Calculated properties

Within SevenNet-l3i5 (machine-learned potential), Mg2Hg2S3Te (space group Pmmm) (remark: without LO-TO splitting) is found to have a top optical phonon of 230 cm-1.

C₃H₅AuFAs (space group P2₁/m, No. 11) was studied in SevenNet-l3i5+D3(BJ) (machine-learned potential) (remark: without LO-TO splitting), where its top optical phonon equals 3129 cm-1.

Co₆FeNi (space group Cmmm, No. 65) was studied in r2SCAN meta-GGA (remark: without LO-TO splitting), where its top optical phonon equals 294 cm-1.

AlLaRu (space group C2/m, No. 12) was studied in DFT (PBEsol) (remark: without LO-TO splitting), where its top optical phonon equals 325 cm-1.